Simulation summary

According to r2SCAN+D3(BJ), InSbS3 [No. 12] has an energy of formation of -0.53 eV/atom.
At the PET-OMat-S (machine-learned potential) level, MnCo2Pb [Fm-3m] shows an energy of formation of 0.24 eV/atom.
At the r2SCAN+SOC level, Ca4Ir2InGaN2 [No. 139] shows an energy of formation of -0.64 eV/atom.
According to DFT-PBEsol, Ba2CaB2S6 [No. 12] has an energy of formation of -1.43 eV/atom.
At the DFT-PBEsol level, InGa2BP4 [No. 8] shows an energy of formation of -0.18 eV/atom.
According to DFT-HSE06, In2GaTe3 [No. 164] (remark: doubtful: it includes the strain energy of another functional's geometry) has an energy of formation of -0.30 eV/atom.
According to WC, CaPdTe [No. 216] has an energy of formation of -1.08 eV/atom.
At the MS0 level, CuInSiS4 [No. 82] shows an energy of formation of -0.59 eV/atom.
At the DFT-PBEsol level, ordered FeSn0.5Ge0.5 [No. 225] shows an energy of formation of 0.11 eV/atom.
According to r2SCAN+D3(BJ), TiWS3Se [No. 156] has an energy of formation of -1.11 eV/atom.
At the MACE-MPA-0 (machine-learned potential) level, YPdHgGe2 [No. 119] shows an energy of formation of -0.43 eV/atom.
According to DFT-r2SCAN, Cs2InGaSe4 [No. 5] has an energy of formation of -1.14 eV/atom.
According to OFR2, RhPt2Zn [No. 65] has an energy of formation of -0.31 eV/atom.
At the MS-PBEl level, YPtAuAg [No. 119] shows an energy of formation of -0.66 eV/atom.
At the mBEEF level, Ti4GaSiC2 [P-6m2] (remark: doubtful: it includes the strain energy of another functional's geometry) shows an energy of formation of -0.83 eV/atom.
According to DFT-PBEsol, Ti2WC2Si [No. 187] has an energy of formation of -0.67 eV/atom.